Relaxed structures from a DFT study of the reaction In(CH3)3(g) → In(CH3)2* + CH3* (dissociative adsorption; the two halves go to the two atoms of one dimer) at whichever two nearby dimer atoms give the lowest path (bare Ge and bare Ge) on clean Ge(001)-2×1

They can include metastable forms and reference structures, such as a clean host or a free molecule. Learned potentials proposed many of the starting structures, and made any amorphous part.

A slab (C3Ge112H41In), relaxed in r2SCAN+rVV10 with the first 64 atoms held:
157
Lattice="16.001 0 0 0 16.001 0 0 0 27.5" pbc="T T F"
H 2 0.829 6
H 6 0.829 6
H 10.001 0.829 6
H 14.001 0.829 6
H 2 3.171 6
H 6 3.171 6
H 10.001 3.171 6
H 14.001 3.171 6
H 2 4.829 6
H 6 4.829 6
H 10.001 4.829 6
H 14.001 4.829 6
H 2 7.171 6
H 6 7.171 6
H 10.001 7.171 6
H 14.001 7.171 6
H 2 8.83 6
H 6 8.83 6
H 10.001 8.83 6
H 14.001 8.83 6
H 2 11.172 6
H 6 11.172 6
H 10.001 11.172 6
H 14.001 11.172 6
H 2 12.83 6
H 6 12.83 6
H 10.001 12.83 6
H 14.001 12.83 6
H 2 15.172 6
H 6 15.172 6
H 10.001 15.172 6
H 14.001 15.172 6
Ge 2 2 7
Ge 6 2 7
Ge 10.001 2 7
Ge 14.001 2 7
Ge 2 6 7
Ge 6 6 7
Ge 10.001 6 7
Ge 14.001 6 7
Ge 2 10.001 7
Ge 6 10.001 7
Ge 10.001 10.001 7
Ge 14.001 10.001 7
Ge 2 14.001 7
Ge 6 14.001 7
Ge 10.001 14.001 7
Ge 14.001 14.001 7
Ge 0 2 8.414
Ge 4 2 8.414
Ge 8.001 2 8.414
Ge 12.001 2 8.414
Ge 0 6 8.414
Ge 4 6 8.414
Ge 8.001 6 8.414
Ge 12.001 6 8.414
Ge 0 10.001 8.414
Ge 4 10.001 8.414
Ge 8.001 10.001 8.414
Ge 12.001 10.001 8.414
Ge 0 14.001 8.414
Ge 4 14.001 8.414
Ge 8.001 14.001 8.414
Ge 12.001 14.001 8.414
Ge 4.068 0 9.825
Ge 7.993 0.001 9.82
Ge 12.06 0 9.823
Ge 15.983 0.001 9.833
Ge 4.021 4.001 9.826
Ge 7.955 3.999 9.821
Ge 12.009 3.997 9.821
Ge 15.924 4.001 9.826
Ge 4.07 8 9.82
Ge 8 8.001 9.822
Ge 12.054 8 9.822
Ge 15.968 8.001 9.825
Ge 4.022 11.999 9.826
Ge 7.955 12.002 9.822
Ge 12.01 12.004 9.822
Ge 15.926 12 9.827
Ge 2.037 0 11.149
Ge 10.03 0.001 11.146
Ge 1.961 3.991 11.132
Ge 2.025 8.003 11.12
Ge 1.964 12.007 11.136
Ge 9.982 4.008 11.154
Ge 10.036 8.001 11.155
Ge 9.981 11.992 11.156
Ge 6.036 0.001 11.325
Ge 14.022 0.001 11.338
Ge 5.986 3.997 11.319
Ge 13.957 4.005 11.337
Ge 6.037 8.001 11.319
Ge 14.015 8.001 11.338
Ge 5.985 12.004 11.321
Ge 13.958 11.997 11.337
Ge 1.994 2.006 12.546
Ge 10.001 1.997 12.531
Ge 1.99 6.005 12.502
Ge 9.985 5.998 12.531
Ge 1.996 9.995 12.513
Ge 9.984 10.002 12.536
Ge 1.994 13.995 12.542
Ge 10.001 14.004 12.529
Ge 6.023 2.001 12.784
Ge 13.971 2.003 12.798
Ge 6.072 5.995 12.77
Ge 13.941 6.004 12.809
Ge 6.073 10.005 12.772
Ge 13.942 9.997 12.808
Ge 6.021 14.002 12.785
Ge 13.973 13.999 12.799
Ge 3.946 6.042 14.031
Ge 3.953 9.966 14.048
Ge 3.935 1.864 14.122
Ge 11.888 1.879 14.148
Ge 0.067 2.123 14.129
Ge 8.096 2.137 14.135
Ge 0.067 5.839 14.099
Ge 8.142 5.949 14.116
Ge 8.141 10.052 14.122
Ge 0.067 10.159 14.102
Ge 0.07 13.878 14.127
Ge 8.096 13.866 14.133
Ge 3.932 14.145 14.119
Ge 11.889 14.126 14.144
Ge 11.858 6.168 14.17
Ge 11.86 9.834 14.171
Ge 0.982 0 14.916
Ge 8.983 0.001 14.921
Ge 3.012 3.969 14.924
Ge 10.974 4.017 14.907
Ge 0.85 7.999 14.914
Ge 3.011 12.041 14.927
Ge 10.978 11.986 14.905
Ge 8.746 7.999 15.335
Ge 3.311 8 15.399
Ge 3.376 0.002 15.733
Ge 0.614 3.997 15.74
Ge 8.593 4.035 15.704
Ge 0.616 12.005 15.741
Ge 8.598 11.968 15.706
Ge 11.372 0.001 15.754
Ge 11.301 8.001 15.839
H 6.547 7.968 16.476
C 7.546 7.981 16.937
H 5.358 5.321 17.515
H 7.689 7.081 17.536
H 7.662 8.876 17.548
In 4.463 7.852 17.807
H 5.255 10.422 18.05
C 4.784 5.786 18.319
H 3.823 5.277 18.403
C 4.684 9.784 18.726
H 3.699 10.228 18.875
H 5.332 5.68 19.254
H 5.201 9.717 19.681

A slab (C3Ge112H41In), relaxed in r2SCAN+rVV10 with the first 64 atoms held:
157
Lattice="16.001 0 0 0 16.001 0 0 0 27.5" pbc="T T F"
H 2 0.829 6
H 6 0.829 6
H 10.001 0.829 6
H 14.001 0.829 6
H 2 3.171 6
H 6 3.171 6
H 10.001 3.171 6
H 14.001 3.171 6
H 2 4.829 6
H 6 4.829 6
H 10.001 4.829 6
H 14.001 4.829 6
H 2 7.171 6
H 6 7.171 6
H 10.001 7.171 6
H 14.001 7.171 6
H 2 8.83 6
H 6 8.83 6
H 10.001 8.83 6
H 14.001 8.83 6
H 2 11.172 6
H 6 11.172 6
H 10.001 11.172 6
H 14.001 11.172 6
H 2 12.83 6
H 6 12.83 6
H 10.001 12.83 6
H 14.001 12.83 6
H 2 15.172 6
H 6 15.172 6
H 10.001 15.172 6
H 14.001 15.172 6
Ge 2 2 7
Ge 6 2 7
Ge 10.001 2 7
Ge 14.001 2 7
Ge 2 6 7
Ge 6 6 7
Ge 10.001 6 7
Ge 14.001 6 7
Ge 2 10.001 7
Ge 6 10.001 7
Ge 10.001 10.001 7
Ge 14.001 10.001 7
Ge 2 14.001 7
Ge 6 14.001 7
Ge 10.001 14.001 7
Ge 14.001 14.001 7
Ge 0 2 8.414
Ge 4 2 8.414
Ge 8.001 2 8.414
Ge 12.001 2 8.414
Ge 0 6 8.414
Ge 4 6 8.414
Ge 8.001 6 8.414
Ge 12.001 6 8.414
Ge 0 10.001 8.414
Ge 4 10.001 8.414
Ge 8.001 10.001 8.414
Ge 12.001 10.001 8.414
Ge 0 14.001 8.414
Ge 4 14.001 8.414
Ge 8.001 14.001 8.414
Ge 12.001 14.001 8.414
Ge 7.982 0.002 9.821
Ge 12.064 0 9.822
Ge 15.985 -0.001 9.823
Ge 4.013 4 9.822
Ge 7.945 4.001 9.82
Ge 12.024 3.998 9.819
Ge 15.938 4.001 9.823
Ge 4.065 8.002 9.822
Ge 7.993 7.999 9.83
Ge 12.064 8.001 9.823
Ge 15.986 8.003 9.824
Ge 4.016 11.999 9.829
Ge 7.942 12.001 9.829
Ge 12.008 12.003 9.829
Ge 15.934 12 9.826
Ge 4.055 15.999 9.82
Ge 2.027 0 11.145
Ge 1.967 4.001 11.142
Ge 9.984 4.015 11.133
Ge 2.031 8.007 11.139
Ge 1.966 11.999 11.146
Ge 10.028 15.996 11.138
Ge 10.043 8.016 11.154
Ge 9.969 11.988 11.16
Ge 5.974 4.008 11.318
Ge 13.972 4.006 11.333
Ge 6.027 8.012 11.326
Ge 14.03 8.007 11.329
Ge 5.973 11.984 11.335
Ge 13.965 11.994 11.334
Ge 6.021 15.986 11.32
Ge 14.03 15.994 11.33
Ge 1.993 2.001 12.532
Ge 10.002 2.01 12.504
Ge 1.993 6.005 12.522
Ge 9.995 5.997 12.518
Ge 1.996 10.001 12.541
Ge 1.996 14.001 12.534
Ge 10 14.008 12.536
Ge 9.966 10.004 12.558
Ge 5.962 1.995 12.757
Ge 14.01 1.997 12.784
Ge 5.995 6.005 12.776
Ge 13.996 6.009 12.794
Ge 6.026 9.995 12.816
Ge 13.974 9.998 12.804
Ge 5.991 13.991 12.788
Ge 13.994 13.997 12.797
Ge 11.911 1.843 14.104
Ge 3.899 1.872 14.123
Ge 8.061 2.013 14.056
Ge 0.089 2.131 14.136
Ge 0.089 5.873 14.126
Ge 8.107 6.037 14.051
Ge 3.904 6.135 14.099
Ge 11.904 6.203 14.127
Ge 11.885 9.844 14.145
Ge 3.921 9.865 14.127
Ge 0.074 10.128 14.129
Ge 8.07 13.822 14.131
Ge 0.084 13.867 14.132
Ge 3.907 14.123 14.128
Ge 11.903 14.109 14.135
Ge 8.116 10.031 14.151
Ge 3.024 4.01 14.927
Ge 11.156 4.019 14.893
Ge 0.985 8.003 14.918
Ge 3.012 11.989 14.917
Ge 10.985 11.975 14.906
Ge 8.995 15.928 14.928
Ge 0.986 15.997 14.917
Ge 8.708 4.009 15.344
Ge 8.787 7.995 15.374
Ge 3.38 -0.001 15.737
Ge 3.379 7.99 15.732
Ge 0.622 11.995 15.742
Ge 8.609 11.95 15.717
Ge 11.389 15.991 15.741
Ge 0.621 4.006 15.753
Ge 11.337 8.01 15.791
H 5.152 3.356 16.943
H 5.11 5.133 16.861
H 6.823 7.638 17.008
C 7.882 7.87 17.136
C 5.414 4.276 17.469
In 7.574 4.362 17.687
H 8.37 7.098 17.739
H 7.973 8.814 17.675
H 4.903 4.315 18.429
H 9.68 5.12 19.27
C 8.684 4.742 19.498
H 8.781 3.811 20.057
H 8.149 5.465 20.112

A slab (C3Ge112H41In), relaxed in r2SCAN+rVV10 with the first 64 atoms held:
157
Lattice="16.001 0 0 0 16.001 0 0 0 27.5" pbc="T T F"
H 2 0.829 6
H 6 0.829 6
H 10.001 0.829 6
H 14.001 0.829 6
H 2 3.171 6
H 6 3.171 6
H 10.001 3.171 6
H 14.001 3.171 6
H 2 4.829 6
H 6 4.829 6
H 10.001 4.829 6
H 14.001 4.829 6
H 2 7.171 6
H 6 7.171 6
H 10.001 7.171 6
H 14.001 7.171 6
H 2 8.83 6
H 6 8.83 6
H 10.001 8.83 6
H 14.001 8.83 6
H 2 11.172 6
H 6 11.172 6
H 10.001 11.172 6
H 14.001 11.172 6
H 2 12.83 6
H 6 12.83 6
H 10.001 12.83 6
H 14.001 12.83 6
H 2 15.172 6
H 6 15.172 6
H 10.001 15.172 6
H 14.001 15.172 6
Ge 2 2 7
Ge 6 2 7
Ge 10.001 2 7
Ge 14.001 2 7
Ge 2 6 7
Ge 6 6 7
Ge 10.001 6 7
Ge 14.001 6 7
Ge 2 10.001 7
Ge 6 10.001 7
Ge 10.001 10.001 7
Ge 14.001 10.001 7
Ge 2 14.001 7
Ge 6 14.001 7
Ge 10.001 14.001 7
Ge 14.001 14.001 7
Ge 0 2 8.414
Ge 4 2 8.414
Ge 8.001 2 8.414
Ge 12.001 2 8.414
Ge 0 6 8.414
Ge 4 6 8.414
Ge 8.001 6 8.414
Ge 12.001 6 8.414
Ge 0 10.001 8.414
Ge 4 10.001 8.414
Ge 8.001 10.001 8.414
Ge 12.001 10.001 8.414
Ge 0 14.001 8.414
Ge 4 14.001 8.414
Ge 8.001 14.001 8.414
Ge 12.001 14.001 8.414
Ge 4.066 0 9.824
Ge 7.991 0 9.827
Ge 12.061 0 9.825
Ge 15.986 0 9.827
Ge 4.018 4 9.826
Ge 7.941 3.999 9.824
Ge 12.013 3.997 9.821
Ge 15.94 4 9.822
Ge 4.068 8 9.826
Ge 7.983 8 9.822
Ge 12.05 8 9.821
Ge 15.988 8.001 9.825
Ge 4.018 12 9.826
Ge 7.939 12.003 9.822
Ge 12.012 12.004 9.82
Ge 15.939 12.002 9.822
Ge 2.033 0.001 11.143
Ge 1.969 4.001 11.143
Ge 9.974 4.001 11.143
Ge 2.034 8.001 11.144
Ge 10.023 8.001 11.146
Ge 1.968 11.999 11.143
Ge 9.973 12.001 11.14
Ge 10.034 0 11.155
Ge 6.033 0 11.332
Ge 14.027 0 11.333
Ge 5.975 4.006 11.333
Ge 13.97 3.996 11.323
Ge 6.031 8 11.337
Ge 14.022 8.001 11.317
Ge 5.974 11.995 11.333
Ge 13.969 12.007 11.321
Ge 1.999 2.001 12.534
Ge 9.995 2.004 12.539
Ge 2.001 6 12.533
Ge 9.959 5.993 12.513
Ge 2 10.001 12.536
Ge 9.955 10.01 12.51
Ge 1.999 14 12.53
Ge 9.995 13.996 12.537
Ge 6.001 2.002 12.79
Ge 13.995 2.002 12.794
Ge 6.022 5.998 12.803
Ge 14.007 6 12.776
Ge 6.021 10.002 12.801
Ge 14.005 10.002 12.772
Ge 6.001 13.998 12.792
Ge 13.994 13.999 12.795
Ge 3.914 1.873 14.127
Ge 11.909 1.862 14.138
Ge 0.083 2.128 14.127
Ge 8.082 2.13 14.138
Ge 0.085 5.869 14.128
Ge 8.122 5.919 14.122
Ge 11.894 6.046 14.069
Ge 3.921 6.129 14.123
Ge 3.922 9.872 14.124
Ge 11.891 9.951 14.059
Ge 0.081 10.13 14.129
Ge 8.119 10.079 14.122
Ge 0.085 13.87 14.125
Ge 8.083 13.867 14.137
Ge 3.911 14.128 14.126
Ge 11.907 14.136 14.137
Ge 0.985 -0.001 14.912
Ge 3.016 4.003 14.915
Ge 10.963 3.964 14.936
Ge 0.985 8 14.913
Ge 3.015 11.997 14.914
Ge 10.967 12.031 14.935
Ge 8.982 15.999 14.922
Ge 8.688 7.999 15.308
Ge 11.208 8.001 15.396
Ge 3.375 0 15.738
Ge 11.374 -0.001 15.749
Ge 0.622 3.997 15.74
Ge 8.583 4.022 15.73
Ge 3.374 8 15.732
Ge 0.621 12.002 15.74
Ge 8.585 11.975 15.729
H 6.957 7.917 17.184
C 8.045 7.997 17.175
H 8.463 7.145 17.713
H 8.332 8.927 17.669
In 11.948 8.167 17.899
H 13.006 10.677 18.015
H 11.283 10.758 18.4
H 11.816 5.484 18.463
C 12.205 10.202 18.585
C 12.116 6.349 19.053
H 13.148 6.215 19.382
H 12.444 10.248 19.646
H 11.482 6.418 19.938

A slab (C3Ge112H41In), relaxed in r2SCAN+rVV10 with the first 64 atoms held:
157
Lattice="16.001 0 0 0 16.001 0 0 0 27.5" pbc="T T F"
H 2 0.829 6
H 6 0.829 6
H 10.001 0.829 6
H 14.001 0.829 6
H 2 3.171 6
H 6 3.171 6
H 10.001 3.171 6
H 14.001 3.171 6
H 2 4.829 6
H 6 4.829 6
H 10.001 4.829 6
H 14.001 4.829 6
H 2 7.171 6
H 6 7.171 6
H 10.001 7.171 6
H 14.001 7.171 6
H 2 8.83 6
H 6 8.83 6
H 10.001 8.83 6
H 14.001 8.83 6
H 2 11.172 6
H 6 11.172 6
H 10.001 11.172 6
H 14.001 11.172 6
H 2 12.83 6
H 6 12.83 6
H 10.001 12.83 6
H 14.001 12.83 6
H 2 15.172 6
H 6 15.172 6
H 10.001 15.172 6
H 14.001 15.172 6
Ge 2 2 7
Ge 6 2 7
Ge 10.001 2 7
Ge 14.001 2 7
Ge 2 6 7
Ge 6 6 7
Ge 10.001 6 7
Ge 14.001 6 7
Ge 2 10.001 7
Ge 6 10.001 7
Ge 10.001 10.001 7
Ge 14.001 10.001 7
Ge 2 14.001 7
Ge 6 14.001 7
Ge 10.001 14.001 7
Ge 14.001 14.001 7
Ge 0 2 8.414
Ge 4 2 8.414
Ge 8.001 2 8.414
Ge 12.001 2 8.414
Ge 0 6 8.414
Ge 4 6 8.414
Ge 8.001 6 8.414
Ge 12.001 6 8.414
Ge 0 10.001 8.414
Ge 4 10.001 8.414
Ge 8.001 10.001 8.414
Ge 12.001 10.001 8.414
Ge 0 14.001 8.414
Ge 4 14.001 8.414
Ge 8.001 14.001 8.414
Ge 12.001 14.001 8.414
Ge 4.059 0 9.823
Ge 7.989 0.003 9.821
Ge 12.061 0.001 9.826
Ge 15.981 0 9.827
Ge 4.014 4 9.826
Ge 7.94 4.001 9.824
Ge 12.014 4 9.827
Ge 15.937 4.001 9.824
Ge 4.059 8 9.822
Ge 7.988 7.998 9.82
Ge 12.064 7.999 9.824
Ge 15.982 8 9.825
Ge 4.01 12.001 9.822
Ge 7.951 12.001 9.82
Ge 12.019 12.001 9.823
Ge 15.933 12.001 9.825
Ge 2.028 0 11.143
Ge 1.968 3.999 11.145
Ge 2.027 7.997 11.141
Ge 10.028 7.997 11.141
Ge 1.964 11.999 11.142
Ge 9.977 12 11.145
Ge 10.027 15.994 11.146
Ge 9.969 3.998 11.151
Ge 6.031 0.007 11.321
Ge 5.974 4.001 11.33
Ge 13.971 4 11.334
Ge 6.03 7.996 11.319
Ge 14.029 8.007 11.337
Ge 5.978 12.003 11.311
Ge 13.971 12.002 11.34
Ge 14.027 15.992 11.338
Ge 2.002 1.999 12.536
Ge 10.007 1.995 12.536
Ge 2.003 6 12.534
Ge 10.008 6.002 12.537
Ge 2 9.996 12.528
Ge 10.064 9.99 12.511
Ge 1.997 14.001 12.53
Ge 10.04 14.001 12.521
Ge 6.002 2.001 12.792
Ge 14.004 1.997 12.792
Ge 6.004 6.003 12.791
Ge 14.003 6.003 12.795
Ge 5.996 10.004 12.763
Ge 13.988 10.001 12.807
Ge 5.99 14.002 12.77
Ge 13.982 14 12.812
Ge 3.916 1.872 14.13
Ge 11.918 1.869 14.135
Ge 0.09 2.126 14.132
Ge 8.09 2.141 14.13
Ge 0.093 5.874 14.131
Ge 8.091 5.875 14.129
Ge 3.919 6.135 14.128
Ge 11.918 6.136 14.138
Ge 3.912 9.877 14.106
Ge 11.888 9.919 14.133
Ge 0.09 10.134 14.13
Ge 8.111 10.078 14.052
Ge 0.087 13.867 14.131
Ge 8.099 13.959 14.069
Ge 3.908 14.136 14.112
Ge 11.878 14.076 14.132
Ge 9.035 0.041 14.931
Ge 3.019 4.004 14.915
Ge 11.019 4.003 14.917
Ge 0.995 8.006 14.916
Ge 9.022 7.987 14.925
Ge 3.032 12.005 14.932
Ge 0.993 15.996 14.915
Ge 11.333 11.995 15.336
Ge 8.815 12.04 15.434
Ge 0.629 4.001 15.742
Ge 8.624 4.007 15.736
Ge 3.392 8.013 15.734
Ge 11.403 8.023 15.733
Ge 3.385 15.997 15.739
Ge 11.414 15.982 15.729
Ge 0.63 12 15.756
H 5.09 12.589 16.789
H 4.617 10.895 17.159
C 11.998 11.986 17.189
H 13.089 11.969 17.177
In 7.319 11.094 17.347
C 5.245 11.74 17.456
H 11.633 11.099 17.708
H 11.659 12.881 17.709
H 9.161 9.221 18.167
H 4.984 12.026 18.476
C 8.207 9.549 18.578
H 7.533 8.695 18.663
H 8.375 9.959 19.576

A slab (C3Ge112H41In), relaxed in r2SCAN+rVV10 with the first 64 atoms held:
157
Lattice="16.001 0 0 0 16.001 0 0 0 27.5" pbc="T T F"
H 2 0.829 6
H 6 0.829 6
H 10.001 0.829 6
H 14.001 0.829 6
H 2 3.171 6
H 6 3.171 6
H 10.001 3.171 6
H 14.001 3.171 6
H 2 4.829 6
H 6 4.829 6
H 10.001 4.829 6
H 14.001 4.829 6
H 2 7.171 6
H 6 7.171 6
H 10.001 7.171 6
H 14.001 7.171 6
H 2 8.83 6
H 6 8.83 6
H 10.001 8.83 6
H 14.001 8.83 6
H 2 11.172 6
H 6 11.172 6
H 10.001 11.172 6
H 14.001 11.172 6
H 2 12.83 6
H 6 12.83 6
H 10.001 12.83 6
H 14.001 12.83 6
H 2 15.172 6
H 6 15.172 6
H 10.001 15.172 6
H 14.001 15.172 6
Ge 2 2 7
Ge 6 2 7
Ge 10.001 2 7
Ge 14.001 2 7
Ge 2 6 7
Ge 6 6 7
Ge 10.001 6 7
Ge 14.001 6 7
Ge 2 10.001 7
Ge 6 10.001 7
Ge 10.001 10.001 7
Ge 14.001 10.001 7
Ge 2 14.001 7
Ge 6 14.001 7
Ge 10.001 14.001 7
Ge 14.001 14.001 7
Ge 0 2 8.414
Ge 4 2 8.414
Ge 8.001 2 8.414
Ge 12.001 2 8.414
Ge 0 6 8.414
Ge 4 6 8.414
Ge 8.001 6 8.414
Ge 12.001 6 8.414
Ge 0 10.001 8.414
Ge 4 10.001 8.414
Ge 8.001 10.001 8.414
Ge 12.001 10.001 8.414
Ge 0 14.001 8.414
Ge 4 14.001 8.414
Ge 8.001 14.001 8.414
Ge 12.001 14.001 8.414
Ge 4.063 0 9.825
Ge 7.987 0 9.827
Ge 12.062 0 9.825
Ge 15.987 0 9.826
Ge 4.019 4 9.826
Ge 7.941 4 9.827
Ge 12.013 3.997 9.822
Ge 15.941 4 9.824
Ge 4.067 8 9.824
Ge 7.979 8.002 9.824
Ge 12.05 8 9.82
Ge 15.99 8 9.823
Ge 4.018 12.001 9.824
Ge 7.936 12.002 9.823
Ge 12.013 12.003 9.819
Ge 15.941 12.001 9.822
Ge 2.032 0.002 11.146
Ge 1.972 3.999 11.144
Ge 9.975 4.006 11.146
Ge 2.035 8.001 11.142
Ge 10.024 7.998 11.146
Ge 1.972 12.004 11.141
Ge 9.972 12.004 11.138
Ge 10.033 0.003 11.151
Ge 6.029 -0.001 11.334
Ge 14.027 -0.001 11.332
Ge 5.973 4.007 11.336
Ge 13.97 3.993 11.324
Ge 6.028 7.999 11.339
Ge 14.023 7.997 11.312
Ge 5.971 11.995 11.334
Ge 13.97 12.006 11.32
Ge 1.997 2.001 12.537
Ge 9.994 2.005 12.539
Ge 2.003 6 12.53
Ge 9.961 5.998 12.523
Ge 1.999 10.005 12.526
Ge 9.931 10.011 12.508
Ge 1.995 14.001 12.534
Ge 9.993 14 12.534
Ge 5.995 2.002 12.792
Ge 13.997 1.999 12.794
Ge 6.016 5.999 12.809
Ge 14.011 5.999 12.775
Ge 6.009 10.001 12.803
Ge 14.003 9.997 12.764
Ge 5.994 13.997 12.793
Ge 13.995 13.997 12.792
Ge 11.883 9.915 14.047
Ge 11.91 1.85 14.136
Ge 3.909 1.873 14.133
Ge 0.083 2.127 14.131
Ge 8.08 2.129 14.135
Ge 0.093 5.865 14.115
Ge 8.118 5.922 14.129
Ge 11.901 6.036 14.074
Ge 3.913 6.133 14.13
Ge 3.909 9.867 14.128
Ge 0.087 10.124 14.105
Ge 8.106 10.081 14.129
Ge 0.081 13.868 14.129
Ge 8.08 13.866 14.131
Ge 3.905 14.128 14.132
Ge 11.907 14.123 14.131
Ge 3.009 4.005 14.917
Ge 10.964 3.951 14.932
Ge 0.974 7.997 14.93
Ge 3.005 11.995 14.916
Ge 10.973 12.01 14.919
Ge 0.981 15.997 14.918
Ge 8.979 15.997 14.918
Ge 8.657 8.004 15.33
Ge 11.17 7.956 15.433
Ge 3.371 -0.001 15.743
Ge 0.616 4.003 15.741
Ge 8.584 4.017 15.728
Ge 0.609 11.988 15.732
Ge 8.589 11.979 15.725
Ge 11.371 15.986 15.745
Ge 3.374 8.001 15.754
H 14.884 7.554 16.692
H 6.901 8.04 17.172
C 7.991 8.018 17.184
H 15.351 9.203 17.231
In 12.637 8.962 17.336
C 14.715 8.337 17.433
H 8.326 7.121 17.704
H 8.362 8.903 17.701
H 10.858 10.939 18.041
H 14.952 7.952 18.425
C 11.709 10.492 18.554
H 12.429 11.266 18.817
H 11.349 10.021 19.471

A slab (C3Ge112H41In), relaxed in r2SCAN+rVV10 with the first 64 atoms held:
157
Lattice="16.001 0 0 0 16.001 0 0 0 27.5" pbc="T T F"
H 2 0.829 6
H 6 0.829 6
H 10.001 0.829 6
H 14.001 0.829 6
H 2 3.171 6
H 6 3.171 6
H 10.001 3.171 6
H 14.001 3.171 6
H 2 4.829 6
H 6 4.829 6
H 10.001 4.829 6
H 14.001 4.829 6
H 2 7.171 6
H 6 7.171 6
H 10.001 7.171 6
H 14.001 7.171 6
H 2 8.83 6
H 6 8.83 6
H 10.001 8.83 6
H 14.001 8.83 6
H 2 11.172 6
H 6 11.172 6
H 10.001 11.172 6
H 14.001 11.172 6
H 2 12.83 6
H 6 12.83 6
H 10.001 12.83 6
H 14.001 12.83 6
H 2 15.172 6
H 6 15.172 6
H 10.001 15.172 6
H 14.001 15.172 6
Ge 2 2 7
Ge 6 2 7
Ge 10.001 2 7
Ge 14.001 2 7
Ge 2 6 7
Ge 6 6 7
Ge 10.001 6 7
Ge 14.001 6 7
Ge 2 10.001 7
Ge 6 10.001 7
Ge 10.001 10.001 7
Ge 14.001 10.001 7
Ge 2 14.001 7
Ge 6 14.001 7
Ge 10.001 14.001 7
Ge 14.001 14.001 7
Ge 0 2 8.414
Ge 4 2 8.414
Ge 8.001 2 8.414
Ge 12.001 2 8.414
Ge 0 6 8.414
Ge 4 6 8.414
Ge 8.001 6 8.414
Ge 12.001 6 8.414
Ge 0 10.001 8.414
Ge 4 10.001 8.414
Ge 8.001 10.001 8.414
Ge 12.001 10.001 8.414
Ge 0 14.001 8.414
Ge 4 14.001 8.414
Ge 8.001 14.001 8.414
Ge 12.001 14.001 8.414
Ge 4.064 0 9.826
Ge 7.987 0.003 9.83
Ge 12.054 0.003 9.831
Ge 15.984 0 9.827
Ge 4.016 3.998 9.822
Ge 7.943 3.998 9.821
Ge 12.026 3.99 9.812
Ge 15.945 3.998 9.82
Ge 4.064 8.004 9.821
Ge 7.981 8.003 9.82
Ge 12.061 8.007 9.81
Ge 15.99 8.002 9.823
Ge 4.02 11.998 9.833
Ge 7.939 12.001 9.831
Ge 11.997 12 9.832
Ge 15.934 12.002 9.822
Ge 2.031 0.002 11.145
Ge 1.972 4.002 11.143
Ge 9.988 3.991 11.124
Ge 2.033 8.005 11.143
Ge 10.035 8.027 11.121
Ge 1.965 12.003 11.141
Ge 10.025 0.008 11.169
Ge 9.958 11.983 11.175
Ge 5.973 4.004 11.324
Ge 13.977 3.991 11.318
Ge 6.023 8.01 11.328
Ge 14.025 8.005 11.314
Ge 13.962 12.004 11.324
Ge 6.03 15.998 11.338
Ge 14.024 15.997 11.334
Ge 5.979 11.983 11.35
Ge 10.012 6.006 12.438
Ge 1.995 2.003 12.534
Ge 2.006 6.003 12.53
Ge 1.988 10.006 12.534
Ge 1.994 14.002 12.533
Ge 9.987 14.001 12.546
Ge 9.973 2.023 12.563
Ge 9.928 9.982 12.563
Ge 5.982 2.007 12.793
Ge 14 1.999 12.792
Ge 6.011 6.003 12.771
Ge 14.022 5.999 12.759
Ge 6.025 9.987 12.833
Ge 13.991 10.001 12.778
Ge 5.992 13.995 12.798
Ge 13.991 13.996 12.798
Ge 8.156 6.013 13.98
Ge 11.909 6.062 14.036
Ge 11.913 1.845 14.14
Ge 3.902 1.879 14.134
Ge 0.085 2.129 14.13
Ge 0.09 5.87 14.122
Ge 3.925 6.144 14.119
Ge 3.907 9.872 14.121
Ge 11.884 9.941 14.089
Ge 0.071 10.132 14.128
Ge 0.081 13.869 14.129
Ge 8.073 13.851 14.145
Ge 3.904 14.13 14.132
Ge 11.901 14.127 14.141
Ge 8.051 2.105 14.168
Ge 8.102 9.992 14.218
Ge 3.019 4.018 14.917
Ge 11.022 3.973 14.898
Ge 0.978 8.003 14.904
Ge 3.007 11.997 14.916
Ge 10.948 12.023 14.933
Ge 0.982 15.998 14.915
Ge 8.977 15.975 14.95
Ge 11.131 7.976 15.381
Ge 8.62 7.901 15.507
Ge 8.63 4.117 15.55
Ge 3.37 0.002 15.743
Ge 0.622 4.003 15.742
Ge 3.363 8.006 15.732
Ge 0.614 12 15.744
Ge 8.581 11.96 15.745
Ge 11.375 15.99 15.757
H 5.467 5.453 16.726
H 13.109 8.092 16.988
C 12.034 7.988 17.131
In 7.978 6.165 17.537
C 5.851 5.773 17.695
H 11.826 7.061 17.665
H 11.665 8.829 17.718
H 5.316 6.67 18.008
H 5.689 4.977 18.424
H 10.348 5.492 18.753
C 9.477 6.044 19.105
H 9.785 7.045 19.403
H 9.055 5.525 19.966
